{"compound": "adsorbate-free Mo(110)", "system": "surface Mo atom (bonded to 10 Mo, and to 2 C of the adsorbate; level with the adsorbate-free surface's top heavy atom) beside the adsorbed product of the step Mo(CO)6 → Mo(CO)5* + CO*, coverage 0.89 per nm²", "method": "r2SCAN on r2SCAN+rVV10 geometries", "remark": "the product may have lower forms", "Bader charge on Mo in the ground state [e]": 0.38, "Mo Bader charge (core-hole state, incl. hole charge) [e]": -0.09}